First-principles data

Q: What does HSE06 give for Bi substituting for Pb (Bi_Pb) in Sr2CaPbSe4 (space group P2/m) (1 out of 4) (remark: doubtful: it includes the strain energy of another functional's geometry)?
A: The substitution energy is 2.08 eV.